amorphous SiO2 with 4.1×10¹⁴ OH/cm², MoO2Cl2 adsorbed on a full inhibitor layer of phenol (bound by phenol + OH* → C6H5O* + H2O; 4.1 per nm²), less one molecule per cell,, 1.45 nm² periodic slab, gas held at 10 Pa / transition-state theory on rev-vdW-DF2//r2SCAN+rVV10 (remark: not checked against measurements; one patch of a glass that a learned potential made; the slab has a lower form; with estimated vibrations) / log10 of the equilibrium fractional coverage by the intact molecule at 400 °C, ignoring reactions -10.2
Ru(0001) surface covered by a quarter monolayer of oxygen on hcp sites in a (2×2) pattern, MoCl5 adsorbed on a full inhibitor layer of (dimethylamino)trimethylsilane (bound by SiMe3(NMe2) → SiC3H9* + C2H6N*; 1.1 per nm²), 1.76 nm² periodic slab, gas held at 10 Pa / transition-state theory on optB88-vdW//r2SCAN+rVV10 (remark: not checked against measurements; the inhibitors move aside, over an unknown barrier; with estimated vibrations) / log10 of the equilibrium fractional coverage by the intact molecule at 400 °C, ignoring reactions 0.0
clean TiN(100), MoO2Cl2 adsorbed on a full inhibitor layer of butanethiol (bound by BuSH → C4H9S* + ½ H2; 5.6 per nm²), 1.78 nm² periodic slab, gas held at 10 Pa / transition-state theory on r2SCAN+rVV10 (remark: not checked against measurements; the reference layer relaxed to a lower form; with estimated vibrations) / log10 of the equilibrium fractional coverage by the intact molecule at 400 °C, ignoring reactions -10.5
bare W(110) surface, tetrakis(ethylmethylamido)hafnium adsorbed on a full inhibitor layer of aniline (bound by aniline → C6H6N* + ½ H2; 2.7 per nm²), less one molecule per cell,, 1.48 nm² periodic slab, gas held at 10 Pa / transition-state theory on rev-vdW-DF2//r2SCAN+rVV10 (remark: not checked against measurements; with estimated vibrations) / log10 of the equilibrium fractional coverage by the intact molecule at 250 °C, ignoring reactions -7.3
amorphous HfO2 with 6.7×10¹⁴ OH/cm², H2O adsorbed on a full inhibitor layer of CF3COOH (bound by CF3COOH + OH* → C2O2F3* + H2O; 4.2 per nm²), 1.19 nm² periodic slab, gas held at 10 Pa / transition-state theory on optB88-vdW//r2SCAN+rVV10 (remark: r2SCAN+rVV10 missed its lab check on layers' densities and losses; one patch of a glass that a learned potential made) / log10 of the equilibrium fractional coverage by the intact molecule at 250 °C, ignoring reactions -1.4
amorphous Si3N4 film surface with NH2 and NH site densities of 4.3 and 4.3 nm⁻², respectively, bis(acetylacetonato)dicarbonylruthenium adsorbed, 2.33 nm² periodic slab, gas held at 10 Pa / transition-state theory on ωB97M-V//r2SCAN+rVV10 (remark: not checked against measurements; one patch of a glass that a learned potential made; the slab has a lower form) / log10 of the equilibrium fractional coverage by the intact molecule at 250 °C, ignoring reactions -5.1
bare Cu(111), (cyclopentadienyl)tris(dimethylamido)hafnium adsorbed on a full inhibitor layer of thiophene (bound by thiophene → C4H3S* + ½ H2; 4.7 per nm²), less one molecule per cell,, 1.48 nm² cell, gas at 10 Pa / transition-state theory on rev-vdW-DF2//r2SCAN+rVV10 (remark: not checked against measurements; the inhibitors move aside, over an unknown barrier; with estimated vibrations) / log10 of the equilibrium fractional coverage by the intact molecule at 250 °C, ignoring reactions -10.2